{"formula": "the reaction cyclo[CH(SiH3)CHCHCHCH]* → (Cp)* + SiH3* on Si-terminated C54-TiSi2(111)", "xc": "harmonic transition-state theory on optB88-vdW//rev-vdW-DF2", "remark": "the same calculation in rev-vdW-DF2 missed its lab check on barriers", "log10(kf/s⁻¹) at 200 °C": 7.1, "log10(kf/s⁻¹) at 300 °C": 8.0, "log10(kf/s⁻¹) at 400 °C": 8.6, "log10 of the reaction probability per gas-surface collision at 300 °C": -3.6}
{"formula": "zinc blende Si₀.₅Ge₀.₅", "case": "carbon at an interstitial site, an ordered alloy, charge -1, Cs symmetry, local vibrational mode: the highest of 3", "xc": "HSE06 at r²SCAN's lattice", "harmonic mode frequency ω (64-site supercell, Brillouin zone sampled at one point) [cm-1]": 1045}
{"formula": "clean (010) face of orthorhombic NiSi (Pnma, shortest axis b)", "case": "Ru atom (in C10H10Ru; bonded to H and 9 C, and to Si of the surface) of reacted RuCp2 (rearranged), surface coverage 0.89 nm⁻²", "xc": "RPBE ΔSCF on r²SCAN+rVV10 geometries", "remark": "not checked against measurements; the thin slab distorts; the surface is metastable, as it has a lower form; other products may be lower; less sure for a transition metal in a compound", "core-level Ru 3d5/2 binding-energy shift (relative to Ru bonded to 10 C in gaseous RuCp2, after adding the adsorbate-free surface's work function) [eV]": -0.15}
{"formula": "amorphous InGaZnO4 (cooled at 270 K/ps)", "case": "O atom (bonded to 3 Ga at 1.82 to 1.99 Å), defect-free, quenched sample 6", "xc": "DFT-r2SCAN", "remark": "such values missed their lab check; a learned potential made the glass", "electric quadrupole coupling constant C_Q of the O-17 nucleus [MHz]": 5.75, "asymmetry parameter of the nuclear quadrupole interaction": 0.62}